{"compound": "LaIr3Si2", "space_group": "P6/mmm, no. 191", "method": "PBE", "E_f [eV per atom]": -0.9}
{"compound": "Cs2PdBr4", "space_group": "I4/mmm, no. 139", "method": "r2SCAN+rVV10", "volume per atom [Å3/atom]": 41}
{"compound": "Tl2SiCl6", "space_group": "P-3m1, no. 164", "method": "r2SCAN+rVV10", "mass per unit volume [g cm⁻³]": 4.86, "formation energy with respect to competing phases [meV per atom]": 66, "cohesive energy (E_coh) [eV per atom]": 3.24}
{"compound": "RhO(OH)", "space_group": "Pmn21, no. 31", "system": "spin polarization neglected", "method": "optB86b-vdW", "volume per atom [Å3/atom]": 8}